Simulation summary

aqueous [In(H3SiO4)(H2O)5]²⁺, octahedral, singlet, ligand bound by 1 O, protonated at O ×3; ligand, in any protonation state: silicate by ωB97M-V/SMD//B3LYP-D4 with no outer waters → Wiberg bond index between In and the ligand O atom 0.49, WBI_min(In–OH2) 0.30, max. WBI(In–OH2) 0.32